{"compound": "tetragonal ordered TiRhNiGa₀.₅Al₀.₅", "space_group": "P4̄m2", "system": "neutral antisite Al on the Ga sublattice, 32-atom cell, from the pure elements", "method": "PBEsol", "formation energy E_f [eV]": -0.4}
{"compound": "tetragonal Y-Ag-Sn compound Y₂Ag₂Sn (100) surface", "space_group": "P4/mbm", "system": "3.8 Å film", "method": "PBEsol", "vacuum work function [eV]": 3.6}
{"compound": "tetragonal ordered Si₀.₅Ge₀.₅", "space_group": "P4̄m2", "system": "Sb on the Ge site (next to 4 Si), 1 in 32", "method": "WC", "remark": "doubtful: it includes the strain energy of another functional's geometry", "energy of substitution [eV]": 0.8}
{"compound": "rhombohedral ordered Cd₀.₅Zn₀.₅S₀.₇₅Se₀.₂₅", "space_group": "R3m", "system": "Sb on the Cd site (site 1 of 2), 1 in 8", "method": "LDA", "remark": "doubtful: the moment doesn't fit the electron count, so bands are partly filled on this k-mesh", "net spin magnetic moment per cell [μ_B]": 0.779, "largest atomic spin magnetic moment [μ_B]": 0.163}
{"compound": "Ta₂Mo₃S₁₀ (tantalum molybdenum sulfide)", "system": "2D sheet", "method": "r2SCAN+D3(BJ)-ATM", "vacuum work function [eV]": 6.0}
{"compound": "Cs2Li3Br5", "space_group": "C2/m", "system": "Se substituting for Br (4-fold site), 1 in 15", "method": "r²SCAN", "net spin magnetic moment per cell [μ_B]": 1, "largest atomic spin magnetic moment [μ_B]": 0.527}
{"compound": "spinel ZnGa2O4", "space_group": "Fd-3m", "system": "Ti substituting for Zn, 1 in 4", "method": "HSE06", "remark": "doubtful: the moment doesn't fit the electron count, so bands are partly filled on this k-mesh", "calculated largest eigenvalue gap in the neighborhood of the Fermi level [eV]": 3.968, "calculated energy separation between the highest filled and lowest empty states [eV]": 0.000, "net spin magnetic moment per cell [μ_B]": 1.75, "largest atomic spin magnetic moment [μ_B]": 1.495}
{"compound": "BaSbGaS4", "space_group": "P21/m", "system": "neutral S vacancy (site 3 of 3), 28-atom cell", "method": "HSE06", "calculated largest eigenvalue gap in the neighborhood of the Fermi level [eV]": 2.514, "calculated energy separation between the highest filled and lowest empty states [eV]": 2.514}